Computed values

crystal; space group; case; functional; remark; result
BaMo₃Se₃; P6₃/m; (101̄0) surface plane, t_film = 7.7 Å; vdW-DF3-opt1; doubtful: it includes the strain energy of another functional's geometry; E_surf 0.47 J m⁻²
OsTlCl₆; R3̄m; neutral Cl_Os, supercell of 32 atoms; HISS; -; "computed largest eigenvalue gap in the neighborhood of the Fermi level 2.389 eV; computed HOMO-LUMO energy gap ΔEHL 2.389 eV; total spin magnetic moment of the cell 3 Bohr magnetons; highest spin magnetic moment among all atomic sites 2.050 Bohr magnetons"
ZrNiCuZn; F4̄3m; Pt_Ni, 1 out of 8; PET-OMat-S (machine-learned potential); -; substitution energy E_sub -0.91 eV
YScPt₄Al₂; P6̄m2; neutral Al_Y, supercell of 32 atoms; r2SCAN meta-GGA; -; DOS within ~0.4 eV of EF 0.435 states/eV per atom
In₂Ga₂AlN₅; Cm; neutral Nᵢ, supercell of 30 atoms; vdW-DF-cx; -; "total spin magnetic moment of the cell 1.074 Bohr magnetons; highest spin magnetic moment among all atomic sites 0.453 Bohr magnetons"
Ba₅O₄; I4/m; -; AM05; -; computed bandgap energy 0.00 eV
Mn6Fe2Co3Ge; Amm2; -; DFT (PBEsol); -; "crystallographic density Dx 8.445 g/cm³; mean nearest-neighbor separation 2.424 angstrom; unit-cell parameter a 5.697 angstrom; b 3.984 angstrom; lattice parameter c 11.97 angstrom; avg. distance from Co to its 8 NNs 2.444 angstrom"
Mo₂Sb₃; C2/m; -; r2SCAN meta-GGA; -; DOS within ~0.2 eV of EF 0.392 states/eV per atom
Zr₈C₃N₅; Cm; neutral v_Zr (site 3 of 8), 48-atom host supercell, chemical potentials taken from the elemental phases; BEEF-vdW; doubtful: it includes the strain energy of another functional's geometry; E_f 5.08 eV
In₂SbTe; P4/mmm; (110) surface plane, t_film = 12.2 Å; r²SCAN+D4; -; DOS within ~0.2 eV of EF 0.309 states/eV per atom
Cd3STe2; P1; Cl substituting for Te (site 2 of 4), 1 in 8; MS-PBEl; doubtful: it includes the strain energy of another functional's geometry; substitution energy E_sub 0.22 eV
WMo₂S₅Te; P3m1; Sb_Te, 1 out of 7; HSE06 hybrid DFT; doubtful: it includes the strain energy of another functional's geometry; substitution energy E_sub 1.11 eV
FeNi₃B₂; C2; neutral Fe_Ni (next to 4 B, 1 Fe and 10 Ni), supercell of 36 atoms; r2SCAN meta-GGA; -; "DOS within ~0.4 eV of EF 0.566 states/eV per atom; DOS spin polarization near EF -35.85 %; total spin magnetic moment of the cell 19.82 Bohr magnetons; highest spin magnetic moment among all atomic sites 2.509 Bohr magnetons"
AgAlO₂; I4̄2d; neutral Agᵢ, 32-atom host supercell, chemical potentials taken from the elemental phases; BLYP+D3; doubtful: it includes the strain energy of another functional's geometry; E_f 3.79 eV
YAlN₂; Pna2₁; (010) surface plane, t_film = 7.0 Å; optB88-vdW; -; conduction band minimum below the vacuum level 2.22 eV
CuZn₃Ga; Cmcm; (010) surface plane, t_film = 5.7 Å; optPBE-vdW; doubtful; DOS within ~0.2 eV of EF 0.284 states/eV per atom
Sc₂TiVO₆; R3; neutral Va_V, supercell of 40 atoms; r²SCAN+D3(BJ)-ATM; not the ground state; "total spin magnetic moment of the cell 7 Bohr magnetons; highest spin magnetic moment among all atomic sites 1.737 Bohr magnetons"
TaNb₂MoS₈; P6̄m2; Sc_Ta, 1 out of 4; rVV10; -; "DOS within ~0.4 eV of EF 0.462 states/eV per atom; DOS spin polarization near EF -4.13 %; highest spin magnetic moment among all atomic sites 0.220 Bohr magnetons"
TiW₂NbO₈; Imm2; (010) surface plane, t_film = 6.9 Å; TM; doubtful: it includes the strain energy of another functional's geometry; E_surf 1.18 J m⁻²
Au₂In₃; P6₃/mmc; (0001) surface plane, t_film = 6.6 Å; vdW-DF; -; DOS within ~0.2 eV of EF 0.375 states/eV per atom
Sr₂SnO₄; P4₂/ncm; Cd_Sr, 1 out of 8; MACE-MPA-0 (machine-learned potential); -; substitution energy E_sub 4.01 eV
Sc₆Au₅Ag; Cmmm; -; HSEsol; -; computed bandgap energy 0.00 eV
Ba₂Nb₅O₉; P4/mmm; Se_O (site 1 of 4), 1 out of 18; DFT (PBEsol); -; DOS within ~0.4 eV of EF 0.291 states/eV per atom
NbW₃Se₆Te₂; P3m1; Sb_Te (site 1 of 2), 1 out of 8; r2SCAN meta-GGA; -; DOS within ~0.4 eV of EF 0.342 states/eV per atom